DFT results

Formula  Space group  System  Theory  Remark  Average electron effective mass [m₀]
Sr3Mn2O8  R-3m  -  r2SCAN meta-GGA  -  1.71
tetragonal Ca1 N1 Nb1 O2  I4cm  -  HISS  -  0.65
Al3As2Sb  Imm2  -  DFT (PBEsol)  -  0.32
wurtzite-stannite ZnAg₂SiS₄  -  -  MGGAC  -  0.26
hexagonal Ba1 O3 Pd1  P6₃mc  -  DFT-LDA  -  1.32
rhombohedral Ca1 Pb1 Te2  R-3m  -  r2SCAN meta-GGA  -  0.23
tetragonal Cu2 Hf1 S4 Zn1  I-42m  -  HSE06 hybrid DFT  -  0.63
SrLiAuGeS2Se2  P1  -  rev-vdW-DF2  -  0.42
rhombohedral Ag1 Lu1 S1 Se1  R-3m  -  optB88-vdW  -  0.23
orthorhombic Mg2 O4 Pd1  Cmmm  -  r²SCAN+D3(BJ)  doubtful  0.74
RbY2TlSe4  P-6m2  -  TASK  -  0.77
cubic Au1 Ba1 P1 Sr1  F-43m  -  DFT (PBEsol)  -  0.13
RbInBr6  P1  -  r2SCAN meta-GGA  doubtful  2.47
AuCoS2  R-3m  -  PBEsol+U  doubtful: the gap is so narrow that the bands may be inverted  0.52
CsRb3Tl2Ag2Te4  Pm  -  r2SCAN meta-GGA  -  0.42
rhombohedral Bi1 Ge1 Te3  R-3  -  r²SCAN+D3(BJ)  -  0.12
tetragonal In2 S2 Se1  I4₁md  -  r2SCAN meta-GGA  -  0.28
trigonal Cl6 K1 Na1 Te1  P312  -  rMS-RPBEl  doubtful  3.05
monoclinic As1 Be2 Ge2 P3  C2  -  HSE06 hybrid DFT  -  0.35
tetragonal Cd1 Hf1 N2  I-42d  -  MS-B86bl  -  0.47
monoclinic Br6 Sr1 Th1  C2/m  -  rVV10  doubtful  8.73
rhombohedral Cd1 Mg3 O4  R-3m  -  WC  -  0.34
orthorhombic Ca3 Se1 Te2  Immm  -  DFT-LDA  doubtful  0.34
monoclinic Be1 P2 Sb2 Si2 Zn1  C2  -  DFT (PBEsol)  doubtful  0.34
rhombohedral H4 Te1 Y2  R-3m  -  DFT (PBEsol)  doubtful  0.56
monoclinic Ga1 Li2 O4 Sc1  P2/m  -  r²SCAN+D3(BJ)  -  0.57
orthorhombic Mg5 Se3 Te2  Imm2  -  mBJ  -  0.25
tetragonal Al1 Ca1 Ga1 S4  P4/nbm  -  vdW-DF3-opt1  -  0.35
tetragonal Be2 S1 Se1  I-42d  -  r2SCAN meta-GGA  doubtful  0.35
rock salt sodium bromide  Fm-3m  ε = +2% along [110], all other strain components zero  LDA+SOC  -  0.30
cubic Ba2 Mo1 O6 Sr1  Fm-3m  -  TASK  -  0.99
tetragonal As1 Mg1 Na1 O4  I-4  -  r2SCAN meta-GGA  -  0.48